First-principles data

Formula & Case & Method & Remark & Result \\
\hline
hydroxyl-covered MgO(111) bearing 13.1 bridge-bonded OH per nm² & surface O atom (bonded to H and 3 Mg, and to Mo of the adsorbate; 0.1 Å above the adsorbate-free surface's top heavy atom; one of 2 alike) beside the adsorbed product of the step O-H* + MoO2Cl2 → O-MoO2Cl* + HCl, areal coverage of 1.09 per square nanometer & r2SCAN ΔSCF on r2SCAN+rVV10 geometries & its lab check passed, but had no case like this; the product may have lower forms & E$_B$(O 1s) (adsorbate-free surface E$_{vac}$ = 0, calibrated to one experimental line) 534.38 eV; O 1s core-level shift with respect to the substrate line 2.15 eV; initial-state term of ΔE$_B$(O 1s) relative to the substrate line 1.69 eV; final-state (screening) contribution to the O 1s binding energy shift from the substrate line 0.46 eV \\
W(110)–amorphous SiO$_2$–W(110) junction with O added at an areal density of 1.8 nm⁻² & O atom (bonded to 2 Si at 1.62 to 1.64 Å with an angle of 130°; 4.7 Å into the amorphous SiO2 from the electrode's outer plane) in a stack & PBEsol ΔSCF on r2SCAN geometries & atoms' shifts narrowly missed their lab check; one small model of the interface; the stack has a lower, rebuilt form; the oxide's binding energies are probably too high & Fermi-level-referenced O 1s binding energy (calibrated with one measured line) 532.71 eV \\